r2SCAN+rVV10 shifted to the HSE06 gap gives Cs2 Mo1 O2 S2 [C2/c, monoclinic] a static refractive index n(0) of 2.03, a high-frequency relative permittivity of 4.13, an index of refraction at 589 nm of 2.14, a zero-frequency electronic birefringence Δn(0) of 0.247, a 589 nm birefringence of 0.370 and a reciprocal dispersive power of 11.
r2SCAN meta-GGA gives Cu3Si [Pm-3n] a ⟨q_Bader⟩(Cu) of 0.01 e and a ⟨q_Bader⟩(Si) of -0.04 e.